First-principles data

With LAK on r²SCAN geometries, we obtain for an O atom (bonded to 2 Ga and 1 Zn; 3.04 Å from the defect) at interstitial H (charge +1; as a hydroxyl; nearest metals Ga at 2.4 Å, Ga at 2.6 Å, Ga at 2.6 Å, Ga at 2.8 Å and Ga at 3.4 Å) in amorphous gallium-zinc oxide (5:1 Ga:Zn) (remark: such values missed their lab check; a learned potential made the glass; includes a lasting rearrangement of the glass) an oxygen-17 quadrupolar coupling C_Q of 4.43 MHz. Calculations on the reaction Si-H* + SiCl4 → Si-Cl* + SiHCl3 on H–Si(110) (every top-layer Si singly H-terminated) (1.25 nm² of surface per supercell) with HSE06-D3(BJ)//r²SCAN+rVV10 (remark: r2SCAN+rVV10 missed its lab check on barriers) yield a ΔE‡ (from the adsorbed state) of 1.89 eV and a TS energy relative to separated reactants of 1.47 eV.